Calculated properties

[r2SCAN+SOC] TaMo [P4/nmm], (100) surface, 8.0 Å film: work function Φ = 3.85 eV
[PBEsol] Sc3CP [Cmcm], (110) surface, 13.3 Å film: work function Φ = 3.38 eV
[PBEsol] Ni4Zn3Ge [I4/mmm, no. 139], (100) surface, 9.6 Å thick film: work function Φ = 4.78 eV
[PBEsol] Y2PtTe, (11-20) film, about 12 Å thick (on the ordered crystal's own axes), with Pd for the outermost Pt: work function Φ = 3.41 eV
[HISS] BaLa3 [P4/mmm], (110) surface, 13.1 Å film: work function Φ = 2.50 eV
[r²SCAN] VIr3 [Pm-3m], (311) surface, 3.4 Å film: work function Φ = 4.73 eV
[r2SCAN+SOC] TiTaMo4 [Cmmm, no. 65], (010) surface, 14.3 Å thick film: work function Φ = 3.91 eV
[r²SCAN] LaIrZn, (11-20) slab, thickness ~11 Å, Co replacing the outermost Ir atoms: work function Φ = 3.27 eV